Computed values

Q: What does Boltzmann equation in PET-OMat, on a structure that the potential relaxed and DFT didn't give for K4CoMo3O12 (space group P-1) (temperature: 300)?
A: The avg. phonon linewidth/frequency (300 K, BTE, ML potential) is 22.30 %.

Task: estimate the Boltzmann equation in PET-OMat, on a structure that the potential relaxed and DFT didn't result for IrVO5 (space group Pnma) (temperature: 300).
Answer: avg. phonon linewidth/frequency (300 K, BTE, ML potential) 2.06 %, ratio of coherences' conductivity κC to total lattice thermal conductivity at 300 K (Boltzmann equation, machine-learned force field) 5.51 %, 4ph share of the total scattering rate of heat-carrying phonons at 300 K (phonon BTE with an ML potential) 9.5 % and thermal-conductivity-weighted median phonon mean free path at 300 K from the BTE with a machine-learning interatomic potential 29.2 nm

Task: estimate the Boltzmann equation in PET-OMat, on a structure that the potential relaxed and DFT didn't result for Gd2HfO5 (space group Cmcm) (temperature: 300).
Answer: avg. phonon linewidth/frequency (300 K, BTE, ML potential) 2.12 %, ratio of coherences' conductivity κC to total lattice thermal conductivity at 300 K (Boltzmann equation, machine-learned force field) 4.41 %, 4ph share of the total scattering rate of heat-carrying phonons at 300 K (phonon BTE with an ML potential) 5.2 % and thermal-conductivity-weighted median phonon mean free path at 300 K from the BTE with a machine-learning interatomic potential 46.4 nm

Q: What does Boltzmann equation in PET-OMat, on a structure that the potential relaxed and DFT didn't give for SnVO4 (space group Cmmm) (temperature: 300)?
A: The avg. phonon linewidth/frequency (300 K, BTE, ML potential) is 1.57 %, the ratio of coherences' conductivity κC to total lattice thermal conductivity at 300 K (Boltzmann equation, machine-learned force field) is 1.67 %, the 4ph share of the total scattering rate of heat-carrying phonons at 300 K (phonon BTE with an ML potential) is 4.3 % and the thermal-conductivity-weighted median phonon mean free path at 300 K from the BTE with a machine-learning interatomic potential is 46.0 nm.

Q: What does Boltzmann equation in PET-OMat, on a structure that the potential relaxed and DFT didn't give for EuGd2Te4 (space group Pnma) (temperature: 300)?
A: The avg. phonon linewidth/frequency (300 K, BTE, ML potential) is 3.51 %, the ratio of coherences' conductivity κC to total lattice thermal conductivity at 300 K (Boltzmann equation, machine-learned force field) is 28.16 %, the 4ph share of the total scattering rate of heat-carrying phonons at 300 K (phonon BTE with an ML potential) is 16.0 % and the thermal-conductivity-weighted median phonon mean free path at 300 K from the BTE with a machine-learning interatomic potential is 6.6 nm.

Q: What does Boltzmann equation in PET-OMat, on a structure that the potential relaxed and DFT didn't give for SrCu3Sn4O12 (space group Im-3) (temperature: 300)?
A: The avg. phonon linewidth/frequency (300 K, BTE, ML potential) is 1.38 % and the 4ph share of the total scattering rate of heat-carrying phonons at 300 K (phonon BTE with an ML potential) is 6.8 %.

Task: estimate the Boltzmann equation in PET-OMat, on a structure that the potential relaxed and DFT didn't result for MnPd5S (space group P4/mmm) (temperature: 300).
Answer: avg. phonon linewidth/frequency (300 K, BTE, ML potential) 4.12 %, ratio of coherences' conductivity κC to total lattice thermal conductivity at 300 K (Boltzmann equation, machine-learned force field) 10.63 %, 4ph share of the total scattering rate of heat-carrying phonons at 300 K (phonon BTE with an ML potential) 8.8 % and thermal-conductivity-weighted median phonon mean free path at 300 K from the BTE with a machine-learning interatomic potential 4.7 nm

Task: estimate the Boltzmann equation in PET-OMAD, on a structure that the potential relaxed and DFT didn't result for β-AuSe (space group C2/m) (temperature: 300).
Answer: avg. phonon linewidth/frequency (300 K, BTE, ML potential) 0.97 %, ratio of coherences' conductivity κC to total lattice thermal conductivity at 300 K (Boltzmann equation, machine-learned force field) 0.92 %, 4ph share of the total scattering rate of heat-carrying phonons at 300 K (phonon BTE with an ML potential) 16.0 % and thermal-conductivity-weighted median phonon mean free path at 300 K from the BTE with a machine-learning interatomic potential 19.8 nm

Q: What does Boltzmann equation in PET-OMat, on a structure that the potential relaxed and DFT didn't give for MgV4O10 (space group P-1) (temperature: 300)?
A: The avg. phonon linewidth/frequency (300 K, BTE, ML potential) is 2.20 %, the ratio of coherences' conductivity κC to total lattice thermal conductivity at 300 K (Boltzmann equation, machine-learned force field) is 7.00 %, the 4ph share of the total scattering rate of heat-carrying phonons at 300 K (phonon BTE with an ML potential) is 5.0 % and the thermal-conductivity-weighted median phonon mean free path at 300 K from the BTE with a machine-learning interatomic potential is 35.9 nm.

Task: estimate the Boltzmann equation in PET-OMat, on a structure that the potential relaxed and DFT didn't result for MgMn2Rh2O8 (space group Imm2) (temperature: 300, grain: 20).
Answer: avg. phonon linewidth/frequency (300 K, BTE, ML potential) 0.98 %, ratio of coherences' conductivity κC to total lattice thermal conductivity at 300 K (Boltzmann equation, machine-learned force field) 1.72 %, 4ph share of the total scattering rate of heat-carrying phonons at 300 K (phonon BTE with an ML potential) 2.0 % and thermal-conductivity-weighted median phonon mean free path at 300 K from the BTE with a machine-learning interatomic potential 59.6 nm

Task: estimate the Boltzmann equation in PET-MAD, on a structure that the potential relaxed and DFT didn't result for Sr3CaO4 (space group Pm-3m) (temperature: 300).
Answer: avg. phonon linewidth/frequency (300 K, BTE, ML potential) 24.13 %

Q: What does Boltzmann equation in PET-OMat, on a structure that the potential relaxed and DFT didn't give for Nd2MnPdO6 (space group P2_1/c) (temperature: 300)?
A: The avg. phonon linewidth/frequency (300 K, BTE, ML potential) is 2.60 %, the ratio of coherences' conductivity κC to total lattice thermal conductivity at 300 K (Boltzmann equation, machine-learned force field) is 10.00 %, the 4ph share of the total scattering rate of heat-carrying phonons at 300 K (phonon BTE with an ML potential) is 5.0 % and the thermal-conductivity-weighted median phonon mean free path at 300 K from the BTE with a machine-learning interatomic potential is 32.9 nm.

Task: estimate the Boltzmann equation in PET-OMat, on a structure that the potential relaxed and DFT didn't result for α-MnMoO4 (space group C2/m) (temperature: 300).
Answer: avg. phonon linewidth/frequency (300 K, BTE, ML potential) 8.18 %

Task: estimate the Boltzmann equation in PET-OMat, on a structure that the potential relaxed and DFT didn't result for chromium(II) phosphate (Cr3(PO4)2) (space group P2_1/c) (temperature: 300).
Answer: avg. phonon linewidth/frequency (300 K, BTE, ML potential) 1.76 %, ratio of coherences' conductivity κC to total lattice thermal conductivity at 300 K (Boltzmann equation, machine-learned force field) 8.14 %, 4ph share of the total scattering rate of heat-carrying phonons at 300 K (phonon BTE with an ML potential) 8.7 % and thermal-conductivity-weighted median phonon mean free path at 300 K from the BTE with a machine-learning interatomic potential 24.4 nm

Q: What does Boltzmann equation in PET-MAD, on a structure that the potential relaxed and DFT didn't give for Sn5Te6 (space group R-3m) (temperature: 300)?
A: The avg. phonon linewidth/frequency (300 K, BTE, ML potential) is 2.07 %, the ratio of coherences' conductivity κC to total lattice thermal conductivity at 300 K (Boltzmann equation, machine-learned force field) is 12.51 %, the 4ph share of the total scattering rate of heat-carrying phonons at 300 K (phonon BTE with an ML potential) is 11.5 % and the thermal-conductivity-weighted median phonon mean free path at 300 K from the BTE with a machine-learning interatomic potential is 13.6 nm.

Q: What does Boltzmann equation in PET-OMat, on a structure that the potential relaxed and DFT didn't give for Gd4O4Se3 (space group Amm2) (temperature: 300)?
A: The avg. phonon linewidth/frequency (300 K, BTE, ML potential) is 1.70 %, the ratio of coherences' conductivity κC to total lattice thermal conductivity at 300 K (Boltzmann equation, machine-learned force field) is 5.00 %, the 4ph share of the total scattering rate of heat-carrying phonons at 300 K (phonon BTE with an ML potential) is 6.0 % and the thermal-conductivity-weighted median phonon mean free path at 300 K from the BTE with a machine-learning interatomic potential is 15.9 nm.